Computed values

TASK on r²SCAN geometries run on GaAs:Sb (F-43m, N_Sb = 6.9×10²⁰ cm⁻³, 3.12% of As sites), periodic array of neutral dopants, at the undoped r2SCAN lattice, no spin-orbit coupling (remark: not checked against measurements) finished: dopant-induced VB edge shift (host-core reference) = 0.048 eV, Bloch character retained by the valence band edge = 98 %, Sb contribution to the valence band maximum = 5.9 %, EC(doped) − EC(undoped) with the host cores aligned = 0.017 eV, spectral weight retained by the conduction band edge = 93 %, fraction of the conduction band edge state on antimony = 0.5 %
LAK on r²SCAN geometries run on Br-doped wurtzite CdSe (P6₃mc) with Br on 1.39% of the Se sites (2.4×10²⁰ cm⁻³), periodic array of neutral dopants, at the undoped r2SCAN+rVV10 lattice, no spin-orbit coupling (remark: not checked against measurements) finished: dopant-induced VB edge shift (host-core reference) = -0.022 eV, Bloch character retained by the valence band edge = 98 %, Br contribution to the valence band maximum = 0.1 %, EC(doped) − EC(undoped) with the host cores aligned = -0.029 eV, spectral weight retained by the conduction band edge = 99 %, fraction of the conduction band edge state on bromine = 0.4 %
LAK on r²SCAN+rVV10 geometries run on arsenic-doped γ-InSe, R3m, with As substituting for 2% of the Se atoms (3.4×10²⁰ /cm³), bulk layered crystal, periodic array of neutral dopants, site beside 3 In (in its layer's lower half, along z), at the undoped r2SCAN+rVV10 lattice, site symmetry 3m, no spin-orbit coupling (remark: not checked against measurements; another form is close in energy, and other methods may prefer it) finished: dopant-induced VB edge shift (host-core reference) = 0.104 eV, Bloch character retained by the valence band edge = 90 %, As contribution to the valence band maximum = 7.0 %, EC(doped) − EC(undoped) with the host cores aligned = 0.038 eV, spectral weight retained by the conduction band edge = 99 %, fraction of the conduction band edge state on arsenic = 0.8 %
TASK on r²SCAN geometries run on InSb (F-43m) with Te on 6.25% of the Sb sites (9.0×10²⁰ cm⁻³), periodic array of neutral dopants, at the undoped r2SCAN+rVV10 lattice, no spin-orbit coupling (remark: not checked against measurements) finished: dopant-induced VB edge shift (host-core reference) = -0.123 eV, Bloch character retained by the valence band edge = 97 %, Te contribution to the valence band maximum = 3.0 %, EC(doped) − EC(undoped) with the host cores aligned = -0.129 eV, spectral weight retained by the conduction band edge = 99 %, fraction of the conduction band edge state on tellurium = 2.5 %
DFT (r2SCAN) run on Ia-3 In₂O₃ containing 1.9×10²¹ Ce atoms/cm³ in place of 6.25% of the In atoms, periodic array of neutral dopants, site beside 6 O, at the undoped r2SCAN lattice, site symmetry 2, no spin-orbit coupling (remark: not checked against measurements; another form is close in energy, and other methods may prefer it; dopant states pin the Fermi level, so the carrier count is an estimate) finished: dopant-induced VB edge shift (host-core reference) = -0.075 eV, Bloch character retained by the valence band edge = 93 %, Ce contribution to the valence band maximum = 1.4 %, VB edge exchange splitting (minority spin minus majority spin) = 0.001 eV, EC(doped) − EC(undoped) with the host cores aligned = 0.214 eV, spectral weight retained by the conduction band edge = 89 %
TASK on r²SCAN geometries run on AlP (F-43m) with Mg on 6.25% of the Al sites (1.5×10²¹ cm⁻³), periodic array of neutral dopants, at the undoped r2SCAN lattice, no spin-orbit coupling (remark: not checked against measurements) finished: dopant-induced VB edge shift (host-core reference) = 0.122 eV, Bloch character retained by the valence band edge = 91 %, Mg contribution to the valence band maximum = 1.0 %, EC(doped) − EC(undoped) with the host cores aligned = 0.095 eV, spectral weight retained by the conduction band edge = 98 %, fraction of the conduction band edge state on magnesium = 0.8 %
DFT (r2SCAN) run on InGaZnO4 (R3m) with Te on 11.1% of the In sites (1.4×10²¹ cm⁻³), crystal with Ga and Zn in separate layers, periodic array of neutral dopants, at the undoped r2SCAN lattice, site symmetry m, no spin-orbit coupling (remark: not checked against measurements; another form is close in energy, and other methods may prefer it) finished: dopant-induced VB edge shift (host-core reference) = 0.032 eV, Bloch character retained by the valence band edge = 99 %, Te contribution to the valence band maximum = 0.0 %, EC(doped) − EC(undoped) with the host cores aligned = 0.349 eV, spectral weight retained by the conduction band edge = 68 %, fraction of the conduction band edge state on tellurium = 8.9 %
DFT (r2SCAN) run on InAlP2 (P-4m2) with C on 1.56% of the P sites (3.4×10²⁰ cm⁻³), ordered alloy, periodic array of neutral dopants, at the undoped r2SCAN lattice, no spin-orbit coupling (remark: not checked against measurements) finished: dopant-induced VB edge shift (host-core reference) = 0.032 eV, Bloch character retained by the valence band edge = 99 %, C contribution to the valence band maximum = 1.6 %, EC(doped) − EC(undoped) with the host cores aligned = 0.023 eV, spectral weight retained by the conduction band edge = 99 %, fraction of the conduction band edge state on carbon = 0.8 %
LAK on r²SCAN geometries run on AlSb:Mg (F-43m, N_Mg = 5.4×10²⁰ cm⁻³, 3.12% of Al sites), periodic array of neutral dopants, at the undoped r2SCAN+rVV10 lattice, no spin-orbit coupling (remark: not checked against measurements) finished: dopant-induced VB edge shift (host-core reference) = 0.071 eV, Bloch character retained by the valence band edge = 96 %, Mg contribution to the valence band maximum = 0.5 %, EC(doped) − EC(undoped) with the host cores aligned = 0.045 eV, spectral weight retained by the conduction band edge = 98 %, fraction of the conduction band edge state on magnesium = 0.3 %
LAK on r²SCAN geometries run on cubic BN (F-43m) with Se at 3.12% of the N positions and a dopant density of 2.7 × 10²¹ /cm³, periodic array of neutral dopants, at the undoped r2SCAN lattice, no spin-orbit coupling (remark: not checked against measurements) finished: dopant-induced VB edge shift (host-core reference) = 0.163 eV, Bloch character retained by the valence band edge = 89 %, Se contribution to the valence band maximum = 9.0 %, EC(doped) − EC(undoped) with the host cores aligned = -0.269 eV, spectral weight retained by the conduction band edge = 98 %, fraction of the conduction band edge state on selenium = 6.2 %
r²SCAN on r²SCAN+rVV10 geometries run on 2H-MoSe2 (P63/mmc) with F on 6.25% of the Se sites (2.0×10²¹ cm⁻³), bulk layered crystal, periodic array of neutral dopants, at the undoped r2SCAN+rVV10 lattice, site symmetry m, no spin-orbit coupling (remark: not checked against measurements; another form is close in energy, and other methods may prefer it) finished: dopant-induced VB edge shift (host-core reference) = -0.033 eV, Bloch character retained by the valence band edge = 95 %, F contribution to the valence band maximum = 0.6 %, VB edge exchange splitting (minority spin minus majority spin) = 0.048 eV, EC(doped) − EC(undoped) with the host cores aligned = -0.003 eV, spectral weight retained by the conduction band edge = 64 %
HSE06 on r²SCAN geometries run on rutile-phase GeO₂ (space group P42/mnm) with 4.17% of the Ge atoms replaced by Hf (1.5×10²¹ cm⁻³), periodic array of neutral dopants, at the undoped r2SCAN lattice, no spin-orbit coupling (remark: not checked against measurements) finished: dopant-induced VB edge shift (host-core reference) = -0.007 eV, Bloch character retained by the valence band edge = 99 %, Hf contribution to the valence band maximum = 0.1 %, EC(doped) − EC(undoped) with the host cores aligned = 0.212 eV, spectral weight retained by the conduction band edge = 94 %, fraction of the conduction band edge state on hafnium = 0.5 %